DFT results

| compound | symmetry | functional | result |
|---|---|---|---|
| orthorhombic Li3VO4 (lithium orthovanadate) | Pmn2_1 | r2SCAN | √⟨u²⟩ per Cartesian component for Li at 298 K 0.112 angstrom; √⟨u²⟩ per Cartesian component for V at 298 K 0.077 angstrom; √⟨u²⟩ per Cartesian component for O at 298 K 0.095 angstrom |
| olivine-type Ca2SnS4 | - | r2SCAN+rVV10 | √⟨u²⟩ per Cartesian component for Ca at 298 K 0.117 angstrom; √⟨u²⟩ per Cartesian component for Sn at 298 K 0.105 angstrom; √⟨u²⟩ per Cartesian component for S at 298 K 0.116 angstrom |
| monoclinic Sr2GaGeN | P2_1/m | r2SCAN | √⟨u²⟩ per Cartesian component for Sr at 298 K 0.094 angstrom; √⟨u²⟩ per Cartesian component for Ga at 298 K 0.089 angstrom; √⟨u²⟩ per Cartesian component for Ge at 298 K 0.096 angstrom; √⟨u²⟩ per Cartesian component for N at 298 K 0.098 angstrom |
| stannite copper zinc germanium selenide | I-42m | r2SCAN | √⟨u²⟩ per Cartesian component for Cu at 298 K 0.127 angstrom; √⟨u²⟩ per Cartesian component for Zn at 298 K 0.115 angstrom; √⟨u²⟩ per Cartesian component for Ge at 298 K 0.091 angstrom; √⟨u²⟩ per Cartesian component for Se at 298 K 0.097 angstrom |
| rhombohedral KSmTe2 | R-3m | r2SCAN+rVV10 | √⟨u²⟩ per Cartesian component for K at 298 K 0.139 angstrom; √⟨u²⟩ per Cartesian component for Sm at 298 K 0.107 angstrom; √⟨u²⟩ per Cartesian component for Te at 298 K 0.108 angstrom |
| BaSrTa2O7 | Immm | r2SCAN | √⟨u²⟩ per Cartesian component for Ba at 298 K 0.089 angstrom; √⟨u²⟩ per Cartesian component for Sr at 298 K 0.083 angstrom; √⟨u²⟩ per Cartesian component for Ta at 298 K 0.058 angstrom; √⟨u²⟩ per Cartesian component for O at 298 K 0.087 angstrom |
| tetragonal Ag2BeSiTe4 | I-4 | r2SCAN+rVV10 | √⟨u²⟩ per Cartesian component for Ag at 298 K 0.161 angstrom; √⟨u²⟩ per Cartesian component for Be at 298 K 0.125 angstrom; √⟨u²⟩ per Cartesian component for Si at 298 K 0.105 angstrom; √⟨u²⟩ per Cartesian component for Te at 298 K 0.117 angstrom |
| rhombohedral KPt2Se3 | R-3m | r2SCAN+rVV10 | √⟨u²⟩ per Cartesian component for K at 298 K 0.163 angstrom; √⟨u²⟩ per Cartesian component for Pt at 298 K 0.105 angstrom; √⟨u²⟩ per Cartesian component for Se at 298 K 0.114 angstrom |
| triclinic Fe12O13 | P1 | r2SCAN+U | √⟨u²⟩ per Cartesian component for Fe at 298 K 0.074 angstrom; √⟨u²⟩ per Cartesian component for O at 298 K 0.077 angstrom |
| Nb5B6 | Cmmm | r2SCAN | √⟨u²⟩ per Cartesian component for Nb at 298 K 0.044 angstrom; √⟨u²⟩ per Cartesian component for B at 298 K 0.061 angstrom |
| monoclinic As2O2Cl6 | P2_1/c | r2SCAN+rVV10 | √⟨u²⟩ per Cartesian component for As at 298 K 0.141 angstrom; √⟨u²⟩ per Cartesian component for O at 298 K 0.158 angstrom; √⟨u²⟩ per Cartesian component for Cl at 298 K 0.195 angstrom |
| L12 TaRh3 | Pm-3m | r2SCAN | √⟨u²⟩ per Cartesian component for Ta at 298 K 0.056 angstrom; √⟨u²⟩ per Cartesian component for Rh at 298 K 0.054 angstrom |
| monoclinic Rb3TlIn2O6 | C2/m | r2SCAN | √⟨u²⟩ per Cartesian component for Rb at 298 K 0.101 angstrom; √⟨u²⟩ per Cartesian component for Tl at 298 K 0.074 angstrom; √⟨u²⟩ per Cartesian component for In at 298 K 0.071 angstrom; √⟨u²⟩ per Cartesian component for O at 298 K 0.085 angstrom |
| arsenopyrite-type iridium pernitride | - | r2SCAN | √⟨u²⟩ per Cartesian component for Ir at 298 K 0.036 angstrom; √⟨u²⟩ per Cartesian component for N at 298 K 0.051 angstrom |
| rhombohedral Sm4Ge3S12 | R3c | r2SCAN | √⟨u²⟩ per Cartesian component for Sm at 298 K 0.121 angstrom; √⟨u²⟩ per Cartesian component for Ge at 298 K 0.096 angstrom; √⟨u²⟩ per Cartesian component for S at 298 K 0.113 angstrom |
| Nb6AlTe | Pm-3 | r2SCAN | √⟨u²⟩ per Cartesian component for Nb at 298 K 0.067 angstrom; √⟨u²⟩ per Cartesian component for Al at 298 K 0.075 angstrom; √⟨u²⟩ per Cartesian component for Te at 298 K 0.066 angstrom |
| brownmillerite dicalcium aluminate | - | r2SCAN | √⟨u²⟩ per Cartesian component for Ca at 298 K 0.075 angstrom; √⟨u²⟩ per Cartesian component for Al at 298 K 0.066 angstrom; √⟨u²⟩ per Cartesian component for O at 298 K 0.076 angstrom |
| triclinic Li3Ga(BO3)2 | P-1 | r2SCAN | √⟨u²⟩ per Cartesian component for Li at 298 K 0.112 angstrom; √⟨u²⟩ per Cartesian component for Ga at 298 K 0.079 angstrom; √⟨u²⟩ per Cartesian component for B at 298 K 0.081 angstrom; √⟨u²⟩ per Cartesian component for O at 298 K 0.094 angstrom |
| Cu2Te2O5Cl2 | P-4 | r2SCAN | √⟨u²⟩ per Cartesian component for Cu at 298 K 0.111 angstrom; √⟨u²⟩ per Cartesian component for Te at 298 K 0.103 angstrom; √⟨u²⟩ per Cartesian component for Cl at 298 K 0.159 angstrom; √⟨u²⟩ per Cartesian component for O at 298 K 0.121 angstrom |
| hexagonal Rb2S2 (rubidium disulfide) | P-62m | r2SCAN+rVV10 | √⟨u²⟩ per Cartesian component for Rb at 298 K 0.160 angstrom; √⟨u²⟩ per Cartesian component for S at 298 K 0.157 angstrom |
| orthorhombic Zn2SiO5 | Imm2 | r2SCAN | √⟨u²⟩ per Cartesian component for Zn at 298 K 0.092 angstrom; √⟨u²⟩ per Cartesian component for Si at 298 K 0.078 angstrom; √⟨u²⟩ per Cartesian component for O at 298 K 0.106 angstrom |
| Ta4FeP | P4/mcc | r2SCAN | √⟨u²⟩ per Cartesian component for Ta at 298 K 0.059 angstrom; √⟨u²⟩ per Cartesian component for Fe at 298 K 0.064 angstrom; √⟨u²⟩ per Cartesian component for P at 298 K 0.062 angstrom |
| hexagonal Ba3Fe2TeO9 | P6_3mc | r2SCAN+U | √⟨u²⟩ per Cartesian component for Ba at 298 K 0.082 angstrom; √⟨u²⟩ per Cartesian component for Fe at 298 K 0.069 angstrom; √⟨u²⟩ per Cartesian component for Te at 298 K 0.059 angstrom; √⟨u²⟩ per Cartesian component for O at 298 K 0.091 angstrom |
| hexagonal La3AgGeTe7 | P6_3 | r2SCAN+rVV10 | √⟨u²⟩ per Cartesian component for Ag at 298 K 0.153 angstrom; √⟨u²⟩ per Cartesian component for La at 298 K 0.101 angstrom; √⟨u²⟩ per Cartesian component for Ge at 298 K 0.103 angstrom; √⟨u²⟩ per Cartesian component for Te at 298 K 0.104 angstrom |